Simulation summary

We ran PET-OMAD-S+D3(BJ) (machine-learned potential) on CaP4 (space group P21/c) and found that its bulk modulus is 53 GPa.
When monoclinic CsSnBiI5Br (space group Cc) is calculated with PET-OMAD-S+D3(BJ) (machine-learned potential), the bulk modulus is 17 GPa.